Calculations on the reaction Ni(iPr-dad)2* → Ni(iPr-dad)* + iPr-dad* on Al/Ni-terminated NiAl(110) precovered with 21.9 Ni per nm² (1.64 nm² cell, iPr-dad: 1,4-diisopropyl-1,4-diazabutadiene) with optB88-vdW//rev-vdW-DF2 (remark: the same calculation in rev-vdW-DF2 missed its lab check on clean surfaces' barriers; the barrier may be far too high, as the path may not begin at the reactant's lowest pose; the program warned about an electronic state; DFT didn't follow the whole path) yield an activation energy from the adsorbed reactant of 0.75 eV and a transition-state energy referenced to the vapour-phase reactant of -2.17 eV. With PBEsol on HSE06 geometries, we obtain for the (O(P) + Mg(Ga)) complex in zinc-blende gallium phosphide (space group F-43m, No. 216) (charge -1, spin 1/2, about Cs symmetry, nucleus: P with 4 Ga at 2.35 to 2.36 Å, 5.95 Å from the atom with the most spin, mean of 2 alike) a Voronoi atomic spin population ρ of 0.021 electrons. Calculations on the (Si(In) + P(In)) complex in zinc-blende indium phosphide (space group F-43m, No. 216) (charge +2, spin 1/2, about Cs symmetry, nucleus: P with 1 Si at 2.28 Å and 2 In at 2.62 Å, with the most spin) with r²SCAN on HSE06 geometries (remark: the isotropic part lacks core polarization) yield a ³¹P Fermi contact hyperfine constant of 753 MHz and an axial hyperfine parameter b of phosphorus-31 (with A∥ = a + 2b) of 110 MHz. Calculations on an ordered monolayer of the carboxylic acid C7H6O2 (R-COOH → RCOO* + ½ H2, R = phenyl) on clean Ta(110) single-crystal surface (surface density 3.72 molecules per nm², 2 in each cell) with r²SCAN+rVV10 on rev-vdW-DF2 geometries (remark: this kind of calculation missed its lab check; such changes were mostly too negative; a carboxylate has bent over, and binds through its carbon too) yield a work function shift relative to the uncoated surface of -1.44 eV. With r²SCAN on HSE06 geometries, we obtain for the (Ti(Zr) + N(O)) complex in m-zirconium dioxide (charge +2, spin 1/2, on the O site with 3 Zr at a mean 2.09 Å, about C1 symmetry, nucleus: Zr with 7 O at 2.07 to 2.28 Å, 3.12 Å from the atom with the most spin) (remark: hardly checked against measurements for such a metal; the isotropic part lacks core polarization; in a test radical the isotropic part was over 25% off the all-electron value) a ⁹¹Zr dipolar hyperfine term T (A∥ = a_iso + 2T) of -1.94 MHz. With PBE0-D3(BJ)//ωB97X-D3(BJ), we obtain for the gas-phase addition of HI to Nb((CH3)3CN)(N(CH3)2)3 giving Nb((CH3)3CNH)(N(CH3)2)3I (remark: not checked against measurements) a molar reaction enthalpy ΔrH at T = 298 K of -131.5 kJ mol⁻¹. With r²SCAN with a full core hole, we obtain for an O atom (neighbours Ga at 1.91 Å (which has 4 O), Zn at 1.97 Å (4 O), Zn at 2.09 Å (4 O), Zn at 2.21 Å (4 O)) in amorphous Ga-Zn-O with Ga:Zn = 1:2 (non-defective cell, melt-quench realization 5, spectrum broadened by 1 eV, photon energies calibrated using the experimental ZnO peak) (remark: not checked against measurements; a learned potential made the glass) an oxygen K-edge photoabsorption cross section at peak 1 of 3 of 1.44 Mb, an O K-edge XAS peak cross-section (peak 2 of 3) of 0.97 Mb and a σ_peak (O K-edge XAS, peak 3 of 3) of 0.40 Mb. With HSE06, we obtain for the (Ti(Hf) + In(Hf)) complex in monoclinic hafnia (most stable configuration of each charge state) (remark: the pair may not be bound; the supercell may bias an open shell's anisotropy; not checked against measurements) a rate of change of the formation energy with equibiaxial tensile strain in (001), charge -3, Fermi level at the top of the valence band of -204 meV/% and a ∂E_form/∂ε for [100] uniaxial loading with free lateral relaxation, tensile strain positive, charge -3, Fermi energy at the VBM of -162 meV/%.